Zr2AgC (space group R-3m) by r2SCAN meta-GGA → field gradient Vzz (C) 0.16 ×10²¹ V/m², field gradient's asymmetry (C) 0.00
Sc2Ni5GaB2 (space group P4/mbm) by r2SCAN meta-GGA → field gradient Vzz (Sc) -2.51 ×10²¹ V/m², field gradient's asymmetry (Sc) 0.20, quadrupole coupling size (Sc) 13.4 MHz, highest NQR line (Sc) 2.85 MHz, field gradient Vzz (Ga) 4.03 ×10²¹ V/m², field gradient's asymmetry (Ga) 0.00